First-principles data

Task: estimate the r2SCAN result for a Zn atom (bonded to 4 O; 3.41 Å from the defect) at interstitial H (charge -1; as a hydroxyl; nearest metals Ga at 2.2 Å, Zn at 2.3 Å, Ga at 2.7 Å, Ga at 2.7 Å and In at 3.0 Å) in amorphous InGaZnO4 (remark: not checked against measurements; a learned potential made the glass; metals trap two of the electrons, and in HSE06 such forms are almost never as stable as charge +1; without the cell's charged background, about 0.2 eV higher per unit of positive charge; with the core hole its sign may differ).
Answer: initial-state Zn 1s binding-energy shift (relative to its element's mean in the defect-free film) 0.16 eV and initial-state Zn 1s binding-energy shift (relative to the same atom without the defect) 0.01 eV